Simulation summary

compound; symmetry; method; cell volume per atom [Å^3/atom]
Ba2CePaO6; Fm-3m; r2SCAN meta-GGA; 18.1
BH3Se; Pmc21; r²SCAN+rVV10; 12.4